First-principles data

## rhombohedral hafnium tantalum oxide HfTaO4(11-20) (R-3m), film thickness 7.1 Å
PW91 results
remark: doubtful: it includes the strain energy of another functional's geometry
surface energy γ: 1.0 J/m²

## NbAs2 (C2/m), (010) surface, 3.4 Å film
PBEsol results
remark: doubtful: it includes the strain energy of another functional's geometry
surface energy γ: 1.4 J/m²

## In2PSb (R3m), (11-20) surface, 4.4 Å film
PW91 results
surface energy γ: 0.3 J/m²

## C54 TiSi2(010) (Fddd), film thickness 10.2 Å
PBE results
remark: doubtful: it includes the strain energy of another functional's geometry
surface energy γ: 1.9 J/m²